diffusion of the Al vacancy along the Σ5 (310)[001] symmetric tilt grain boundary in CsCl-type RuAl was studied in DFT-r2SCAN (remark: not checked against measurements; not relaxed in its magnetic state), where its minimum migration barrier over directions, relative to the bulk value equals -2.16 eV and its migration barrier in the easiest direction minus the bulk's, plus the segregation energy equals -3.30 eV. Within DFT-PBEsol, diffusion of the Si self-interstitial along the Σ11 (113)[1-10] symmetric tilt grain boundary in fluorite NiSi2 (remark: not checked against measurements; the defect's lowest form includes an antisite, and might come apart) is found to have a minimum migration barrier over directions, relative to the bulk value of 0.37 eV and a migration barrier in the easiest direction minus the bulk's, plus the segregation energy of -2.69 eV.